First-principles data

ordered Nb₀.₅Ta₀.₅VO₄ (Pmmm, No. 47) by MACE-MPA-0 (machine-learned potential) → lowest optical phonon at the zone centre (negative if imaginary) -138.5 cm⁻¹
HgZnSTe (P3m1) by r2SCAN meta-GGA → lowest optical phonon at the zone centre (negative if imaginary) 29.17 cm⁻¹
Ag₂Bi₂SO₃ (Imm2, No. 44) by PBE+D3(BJ) → lowest optical phonon at the zone centre (negative if imaginary) -242.3 cm⁻¹
2H-Si, +0.8% uniaxial strain along [0001] by modified Tersoff (force field) → lowest optical phonon at the zone centre (negative if imaginary) 198.4 cm⁻¹